Calculated properties

Nb<sub>2</sub>CrAg (P4/mmm, no. 123); WC; density of states within about 0.2 eV of the Fermi level: 1.073 states/eV per atom; mean Fermi velocity: 2.515 10⁵ m/s
BaAgCl<sub>6</sub> (C2/m, no. 12); DFT-r2SCAN; density of states within about 0.2 eV of the Fermi level: 0.294 states/eV per atom
AgSe (I4/m, no. 87); DFT-PBEsol; density of states within about 0.2 eV of the Fermi level: 0.318 states/eV per atom
silicon(IV) selenide (Fd-3m, no. 227); r2SCAN+D3(BJ); density of states within about 0.2 eV of the Fermi level: 0.813 states/eV per atom